DFT results

Calculations on MnSn₂I₆ (P3̄1m) with r²SCAN+U+rVV10 yield a DOS effective mass m_d* of the conduction band of 0.86 mₑ, an effective density of states in the conduction band at 300 K of 2e+19 cm^-3, an energy difference from the first conduction band to the next with the same spin of 0.19 eV, a m_h* of 0.75 mₑ, a hole density-of-states effective mass of 0.79 mₑ and an effective valence band density of states (300 K) of 1.8e+19 cm^-3.
With r²SCAN, we obtain for Y₈SiP₃Se₄ (R3̄m) a barycentre of the filled part of the Se 4p band referenced to the Fermi energy of -4.65 eV.